Simulation summary

LAK run on tetragonal ZrSc4C4 [I4/m] (remark: doubtful: it includes the strain energy of another functional's geometry) finished: formation energy from the elements = -0.5 eV per atom
HSE06 run on rhombohedral AgScSeTe [R-3m], at 1 gigapascals finished: calculated band gap = 1.7 eV
HSE06 run on tetragonal GaBiAg2Te4 [I-4] finished: calculated minimum direct band gap = 1.662 eV, harmonic mean of the directional hole effective masses = 0.499 m_e, single-crystal elastic constant C11 = 47.14 GPa, single-crystal elastic constant C12 = 32.78 GPa, single-crystal elastic constant C13 = 33.92 GPa, single-crystal elastic constant C33 = 49.70 GPa
GGA-PBEsol run on SrSiO3 [Pm-3m], +3% uniaxial strain along [110] finished: strain energy = 10.05 meV atom⁻¹, uniaxial stress (tension positive) = 10.85 GPa